DFT results

reaction AlCpCl* → Al(Cp)* + Cl* on Al/Rh-terminated RhAl(110)
functional: optB88-vdW//rev-vdW-DF2
remark: this method puts whole depositions too far uphill
energy change of the surface reaction, each species adsorbed on its own: 0.06 eV

F atom loss from gaseous CH2FI to form CH2I
functional: CCSD(T)//ωB97X-D3(BJ)
remark: not checked against measurements
BDE(0 K): 4.56 eV